Calculated properties

Ba2SiSe4 (P21/m) | DFT-r2SCAN | crystal density: 4.76 g cm⁻³ | signed distance to the hull of all other phases (positive above): -81 meV/atom | E_coh: 4.40 eV per atom [measured: density 4.9 g/cm³ (monoclinic, calculated from X-ray cell)]
NaZnAs (No. 129) | rev-vdW-DF2 | crystal density: 4.44 g cm⁻³ | signed distance to the hull of all other phases (positive above): -86 meV/atom
KNaS (Pnma) | r²SCAN+rVV10 | crystal density: 2.13 g cm⁻³ | signed distance to the hull of all other phases (positive above): -39 meV/atom | E_coh: 3.02 eV per atom
CsHoCdTe3 (No. 63) | r²SCAN+rVV10 | crystal density: 6.00 g cm⁻³ | signed distance to the hull of all other phases (positive above): -20 meV/atom [measured: density 5.977 g/cm³ (orthorhombic, calculated from X-ray cell)]
Ga2Al2Sb2O9 (Pbam) | r²SCAN+U | crystal density: 5.30 g cm⁻³ | signed distance to the hull of all other phases (positive above): -2 meV/atom
KSbSe2 (No. 2) | r²SCAN+rVV10 | crystal density: 4.38 g cm⁻³ | signed distance to the hull of all other phases (positive above): -19 meV/atom | E_coh: 3.09 eV per atom
La9Co2Sn3 (No. 164) | DFT-r2SCAN | crystal density: 6.70 g cm⁻³ | signed distance to the hull of all other phases (positive above): 28 meV/atom | E_coh: 4.39 eV per atom | density of states at the Fermi level: 0.74 per eV per atom
CdZnAlSbTe2 (Cm) | DFT-r2SCAN | crystal density: 5.21 g cm⁻³ | signed distance to the hull of all other phases (positive above): 18 meV/atom | E_coh: 2.65 eV per atom
LaCu3S3 (No. 148) | DFT-r2SCAN | crystal density: 5.37 g cm⁻³ | signed distance to the hull of all other phases (positive above): 38 meV/atom | E_coh: 4.53 eV per atom
TbGa (No. 63) | DFT-r2SCAN | crystal density: 7.90 g cm⁻³ | signed distance to the hull of all other phases (positive above): -38 meV/atom | density of states at the Fermi level: 0.57 per eV per atom
Mg2Ni3O8 (No. 12), without spin polarization | r²SCAN+U | crystal density: 4.40 g cm⁻³ | density of states at the Fermi level: 0.111 per eV per atom
Cd2SnGeN4 (No. 31) | DFT-r2SCAN | crystal density: 6.86 g cm⁻³ | signed distance to the hull of all other phases (positive above): 94 meV/atom | E_coh: 3.52 eV per atom
ZrNiIr (No. 74) | DFT-r2SCAN | crystal density: 12.43 g cm⁻³ | signed distance to the hull of all other phases (positive above): 42 meV/atom | E_coh: 6.49 eV per atom | density of states at the Fermi level: 1.05 per eV per atom
zinc-blende GeSi (No. 216) | r²SCAN+rVV10 | crystal density: 3.95 g cm⁻³ | signed distance to the hull of all other phases (positive above): 13 meV/atom | E_coh: 4.43 eV per atom
Hg2TeO4 (No. 14) | r²SCAN+rVV10 | crystal density: 8.47 g cm⁻³ | E_coh: 2.99 eV per atom
LaRh6SiAs3 (P-6m2) | DFT-r2SCAN | crystal density: 9.78 g cm⁻³ | signed distance to the hull of all other phases (positive above): -22 meV/atom | E_coh: 5.39 eV per atom | density of states at the Fermi level: 0.48 per eV per atom
LiNbO3-type magnesium titanate | DFT-r2SCAN | crystal density: 3.92 g cm⁻³ | signed distance to the hull of all other phases (positive above): 21 meV/atom | E_coh: 6.20 eV per atom [measured: MgTiO3 (R-3): density 3.91 g/cm³ (single crystal, synthetic crystals, specific gravity)]
Mg4Nb2O9 (No. 165) | r²SCAN+rVV10 | crystal density: 4.44 g cm⁻³ | signed distance to the hull of all other phases (positive above): -13 meV/atom | E_coh: 6.14 eV per atom
Y5CSe4 (No. 166) | rev-vdW-DF2 | crystal density: 5.81 g cm⁻³ | signed distance to the hull of all other phases (positive above): 50 meV/atom | density of states at the Fermi level: 0.36 per eV per atom
Ti4Ta2C5 (No. 12) | DFT-r2SCAN | crystal density: 8.09 g cm⁻³ | signed distance to the hull of all other phases (positive above): -24 meV/atom | E_coh: 7.55 eV per atom | density of states at the Fermi level: 0.32 per eV per atom
Zr3GeN2 (No. 194) | DFT-r2SCAN | crystal density: 7.14 g cm⁻³ | signed distance to the hull of all other phases (positive above): 102 meV/atom | E_coh: 6.58 eV per atom | density of states at the Fermi level: 0.30 per eV per atom
Cu2MnSe4 (No. 74) | DFT-r2SCAN | crystal density: 5.98 g cm⁻³ | signed distance to the hull of all other phases (positive above): 51 meV/atom | E_coh: 3.38 eV per atom | density of states at the Fermi level: 0.49 per eV per atom
scheelite zirconium germanate | DFT-r2SCAN | crystal density: 6.00 g cm⁻³ | signed distance to the hull of all other phases (positive above): -12 meV/atom | E_coh: 6.26 eV per atom
CrTi2Te4 (No. 12) | DFT-r2SCAN | crystal density: 6.16 g cm⁻³ | signed distance to the hull of all other phases (positive above): -8 meV/atom | E_coh: 3.88 eV per atom | density of states at the Fermi level: 0.26 per eV per atom